BiTa7P [Pmmn, no. 59] was studied in r2SCAN+rVV10, where its V/N equals 18.9 Å³/atom.
Within r²SCAN, MnTi12Sc3C16 [Im-3m, no. 229] is found to have a V/N of 10.4 Å³/atom.
ordered HfI1.5Br1.5 [P-62m, no. 189] was studied in r²SCAN, where its V/N equals 38.4 Å³/atom.
ZnCo [P4/mmm, no. 123] was studied in r²SCAN, where its V/N equals 12.1 Å³/atom.